otherwise H-passivated Si(001)-(2×1) surface, band of the antisymmetric deformation of SiH3 bonded to Si (2 modes per cell) at the reacting site after the step Si2H6(g) → Si2H5* + H* (at the two atoms of one dimer (bare Si and bare Si)), in-plane cell area of 2.4 nm²; PBEsol (remark: the product may have lower forms); intensity-weighted band centre (harmonic) 882 cm-1
loss of one H atom from adsorbed CH3C(O)O to the Mo(321) surface, leaving CH2C(O)O* and H*; RPBE//rev-vdW-DF2 (remark: not checked against measurements); energy change of the surface reaction, each species adsorbed on its own 0.30 eV
amorphous InGaZnO4 with 6.9 OH per nm², Cl atom (in Cl4Ta; bonded to Ta) of reacted TaCl5 (split into Cl4Ta (on In and O) and Cl (on Ga)), coverage 0.86 per nm²; PBEsol ΔSCF on r2SCAN+rVV10 geometries (remark: its lab check passed, but had no case like this; one small patch, and a learned potential made the glass; the surface is metastable, as it has a lower form; other products may be lower); Cl 2p3/2 core-level binding energy (CLBE, from the surface's pre-adsorption vacuum level, aligned to one measured peak) 202.97 eV
α-cristobalite SiO2(101) with 4.9 single silanols per nm², etch step (*O)3SiF + HCl(g) + H2O(g) → (*O)2SiClF + *OH + H2O(g) (HCl breaking the Si-O back bond, with H2O as the proton's relay), 1.63 nm² cell; HSE06-D3(BJ)//r2SCAN+rVV10 (remark: r2SCAN+rVV10 missed its lab check on barriers; a lower adsorbed state, with the proton already passed, may exist); forward barrier from the adsorbed state 1.65 eV